Calculations on triclinic PdCoPt6Fe8 in P-1 with HSE yield a theoretical band gap Eg of 0.0 eV. With HSE, we obtain for a substitutional O impurity at the Cl site (OCl) in trigonal Cs3Cl2Br in P-3m1 (1-in-8 replacement) (remark: doubtful) a theoretical largest energy gap near the Fermi level of 3.570 eV.